crystal, symmetry, case, functional, remark, result
HgCu₃Te₄, #215, -, DFT-PBEsol, -, cell volume per atom 23 Å³/atom
CuCo₂Sr₂O₅, #38, -, DFT-HSE06, "doubtful: the cells may be in different spin or electronic states, so their differences needn't come from the stated change", calculated band-gap energy 0.0 eV
NiEu, #63, lattice fixed to that of EuPd, PBEsol+SOC, -, magnetic moment per atom 3.4 μ_B/atom
Zr6PdBi2, P-62m, -, SevenNet-0 (machine-learned potential), -, bulk modulus K 96 GPa
Mg₄Cd₂Se₃Te₃, #156, -, DFT-r2SCAN, -, isotropic shear modulus μ (Hill approximation) 15.14 GPa; Young's modulus E in the Hill approximation 40.72 GPa; single-crystal elastic constant C11 68.12 GPa; single-crystal elastic constant C12 33.00 GPa; single-crystal elastic constant C13 29.05 GPa
Al₃Mo₂, #139, -, rSCAN, -, calculated band-gap energy 0.0 eV
TiIn₂RbCl₆, #146, (0001)-plane biaxial strain: +0.75%, DFT-HSE06, -, magnetic moment per atom 0.1 μ_B/atom
Sc3NiGa3Ge2, P-62m, -, MACE-MPA-0 (machine-learned potential), -, single-crystal elastic constant C44 70.93 GPa; isotropic Poisson ratio (VRH) 0.275; polycrystalline P-wave velocity 5.202 km/s; transverse elastic wave velocity in the polycrystal 2.898 km/s; θ_D^el 372.8 K